Simulation summary

We ran hybrid DFT (HSE06) on chalcopyrite copper aluminum telluride (ε_biax = -2.4% in the (001) plane) and found that its lowest optical phonon at the zone centre (negative if imaginary) is 57.59 cm⁻¹.
When ScAlN2 (P4/nmm) (under 1.5 GPa) is calculated with DFT (r2SCAN), the lowest optical phonon at the zone centre (negative if imaginary) is 113.7 cm⁻¹.
When Ca2HgSi (Fm-3m) is calculated with HISS+SOC, the lowest optical phonon at the zone centre (negative if imaginary) is 80.02 cm⁻¹.
When Sc3AlSi2 (Immm) is calculated with SevenNet-0 (machine-learned potential), the lowest optical phonon at the zone centre (negative if imaginary) is 104.0 cm⁻¹.
We ran DFT-PBEsol on Sc4NbV3Si4 (I-42m) and found that its lowest optical phonon at the zone centre (negative if imaginary) is 131.4 cm⁻¹.
We ran DFT (r2SCAN) on In2Al5As6Sb (R3m) (ε_biax = -2.25% in the (0001) plane) and found that its lowest optical phonon at the zone centre (negative if imaginary) is 27.02 cm⁻¹.
We ran DFT-PBEsol on AgBS2 (I-42d) and found that its lowest optical phonon at the zone centre (negative if imaginary) is 40.45 cm⁻¹, its mean electronic relative permittivity is 8.063 and its long-wavelength refractive index (mean over directions) is 2.840.
When Rb4AlGa3Si2Ge2 (Imm2) (uniaxial strain ε = +0.8% along [001]) is calculated with PET-MAD-S 1.6+D3(BJ) (machine-learned potential), the lowest optical phonon at the zone centre (negative if imaginary) is 48.89 cm⁻¹.
When Ta5Mo2 (I4/mmm) is calculated with hybrid DFT (HSE06), the lowest optical phonon at the zone centre (negative if imaginary) is 17.57 cm⁻¹.
We ran hybrid DFT (HSE06) on Cd4SeTe3 (Pm) (ε_biax = -0.5% in the (001) plane) and found that its lowest optical phonon at the zone centre (negative if imaginary) is 30.17 cm⁻¹.
When Ba4PtP (P2/m) (ε_biax = +0.5% in the (010) plane) is calculated with hybrid DFT (HSE06), the lowest optical phonon at the zone centre (negative if imaginary) is 46.41 cm⁻¹.
We ran DFT-PBEsol on WAlO4 (Cmmm) (+3.6% biaxial strain in the (010) plane) and found that its lowest optical phonon at the zone centre (negative if imaginary) is 47.78 cm⁻¹.
We ran PET-OMAD-S (machine-learned potential) on Cd4S3Te (Cm) and found that its lowest optical phonon at the zone centre (negative if imaginary) is 28.27 cm⁻¹.
We ran EAM (force field) on Ti3MoWAl (I4/mmm) (remark: doubtful: it relaxed to a cell whose proportions differ from the given one's by over 8%) and found that its lowest optical phonon at the zone centre (negative if imaginary) is 95.88 cm⁻¹.
We ran HSEsol on NiSnF6 (R-3) and found that its lowest optical phonon at the zone centre (negative if imaginary) is 112.6 cm⁻¹.
When CdMoF6 (R-3) is calculated with SevenNet-0 (machine-learned potential), the lowest optical phonon at the zone centre (negative if imaginary) is -191.6 cm⁻¹.